Mo$_2$ZnO$_4$ (space group Fd$\bar{3}$m), under uniaxial strain of -0.75% in the [110] direction | DFT (r2SCAN) | mass per unit volume: 6.869 g/cc | ⟨d$_{NN}$⟩: 1.947 Å | shortest O–neighbor distance in the first coordination shell: 1.880 Å | longest O–neighbour distance in the first coordination sphere: 2.115 Å | average transverse strain: 0.326 %
In$_3$Al$_4$As$_4$Bi$_3$ (space group R3m) | DFT (r2SCAN) | mass per unit volume: 5.624 g/cc | ⟨d$_{NN}$⟩: 2.596 Å | a: 4.341 Å | lattice parameter c: 74.86 Å | average nearest-neighbor distance at the 4-coordinate Bi site: 2.763 Å
TaVIr$_2$ (space group I4mm) | DFT (r2SCAN) | mass per unit volume: 17.24 g/cc | ⟨d$_{NN}$⟩: 2.692 Å | a: 5.635 Å | lattice parameter c: 14.96 Å
ScCuSO (space group R3m) | DFT (PBEsol) | mass per unit volume: 4.035 g/cc | ⟨d$_{NN}$⟩: 1.975 Å | a: 3.432 Å | lattice parameter c: 18.95 Å | average nearest-neighbor distance at the 3-coordinate Sc site: 2.146 Å
TaNi$_7$ (space group Fm$\bar{3}$m), under uniaxial strain of +1.5% in the [110] direction | DFT (PBEsol) | mass per unit volume: 10.93 g/cc | ⟨d$_{NN}$⟩: 2.507 Å | shortest Ni–neighbor distance in the first coordination shell: 2.507 Å | longest Ni–neighbour distance in the first coordination sphere: 2.547 Å | average transverse strain: -0.468 %
LaYO$_3$ (space group P2/c) | DFT (PBEsol) | mass per unit volume: 6.284 g/cc | ⟨d$_{NN}$⟩: 2.277 Å | a: 5.891 Å | cell parameter along the b axis: 7.521 Å | lattice parameter c: 6.581 Å | interaxial angle β in the conventional cell: 90.95 °
CoPdFe (space group Imm2) | DFT (PBEsol) | mass per unit volume: 9.962 g/cc | ⟨d$_{NN}$⟩: 2.515 Å | a: 2.625 Å | cell parameter along the b axis: 3.479 Å | lattice parameter c: 8.073 Å | average nearest-neighbor distance at the 12-coordinate Fe site: 2.588 Å
MgIn$_2$Se$_4$ (space group P$\bar{4}$2m) | HSE06+D3 | mass per unit volume: 4.794 g/cc | ⟨d$_{NN}$⟩: 2.578 Å | a: 5.783 Å | lattice parameter c: 5.901 Å | minimum nearest-neighbour distance for In: 2.594 Å
HfMo2Se2Te4 (space group P3m1) | r2SCAN+rVV10 | mass per unit volume: 7.318 g/cc | ⟨d$_{NN}$⟩: 2.707 Å | a: 3.584 Å | lattice parameter c: 21.19 Å | average nearest-neighbor distance at the 6-coordinate Hf site: 2.667 Å
Co (space group Fm$\bar{3}$m) | DFT (r2SCAN) | mass per unit volume: 9.034 g/cc | ⟨d$_{NN}$⟩: 2.484 Å | a: 3.512 Å | minimum nearest-neighbour distance for Co: 2.484 Å [lab value: density 8.8 g/cm³ (fcc, 298 K), a = 3.561 Å (cubic)]
ZrSSe (space group R3m) | rev-vdW-DF2 | mass per unit volume: 4.710 g/cc | ⟨d$_{NN}$⟩: 2.627 Å | a: 3.617 Å | lattice parameter c: 18.88 Å | average nearest-neighbor distance at the 6-coordinate Zr site: 2.652 Å
FeCo$_7$ (space group Fm$\bar{3}$m), -2% (001) biaxial strain | DFT (PBEsol) | mass per unit volume: 9.433 g/cc | ⟨d$_{NN}$⟩: 2.408 Å | shortest Fe–neighbor distance in the first coordination shell: 2.408 Å | longest Fe–neighbour distance in the first coordination sphere: 2.461 Å | strain perpendicular to the (001) plane: 2.326 %
Co$_2$Cu$_7$Sn$_3$ (space group P3m1) | DFT (PBEsol) | mass per unit volume: 9.487 g/cc | ⟨d$_{NN}$⟩: 2.562 Å | a: 4.228 Å | lattice parameter c: 10.39 Å | average nearest-neighbor distance at the 14-coordinate Co site: 2.757 Å
FeCoNi (space group Amm2) | DFT (PBEsol) | mass per unit volume: 9.020 g/cc | ⟨d$_{NN}$⟩: 2.448 Å | a: 3.490 Å | cell parameter along the b axis: 3.486 Å | lattice parameter c: 10.50 Å | average nearest-neighbor distance at the 12-coordinate Co site: 2.467 Å
Zn$_7$STe$_6$ (space group R$\bar{3}$m) | DFT (r2SCAN) | mass per unit volume: 6.630 g/cc | ⟨d$_{NN}$⟩: 2.799 Å | a: 3.969 Å | lattice parameter c: 69.13 Å | average nearest-neighbor distance at the 6-coordinate Zn site: 2.823 Å
MgSmPd4In2 (space group R-3m) | DFT (PBEsol) | mass per unit volume: 9.439 g/cc | ⟨d$_{NN}$⟩: 2.741 Å | a: 4.586 Å | lattice parameter c: 24.05 Å | average nearest-neighbor distance at the 14-coordinate Sm site: 3.181 Å